First-principles data

Within DFT-r2SCAN, rhombohedral MoBe3 (R-3m) is found to have a mass density of 5.31 g/cc, an atomisation energy per atom of 4.51 eV per atom and a total density of states (TDOS) at E_F of 0.19 per eV per atom.

Within r2SCAN+rVV10, tetragonal NbTeF2 (P4/mmm) is found to have a mass density of 5.05 g/cc, a formation energy ΔE_cp relative to the most competing phases of 125 meV/atom, an atomisation energy per atom of 4.89 eV per atom and a total density of states (TDOS) at E_F of 0.18 per eV per atom.